Computed values

Pb2ScTaO6 (space group Amm2) by SevenNet-0 (machine-learned potential) → shear modulus (Hill average) 41.71 GPa, Young's modulus (Hill average) 110.0 GPa
BeSeO4 (space group I-4), on the lattice of BeSO4 by r²SCAN → shear modulus (Hill average) 31.01 GPa, Young's modulus (Hill average) 76.94 GPa, elastic constant C11 92.95 GPa, elastic constant C12 -0.29 GPa, elastic constant C13 49.44 GPa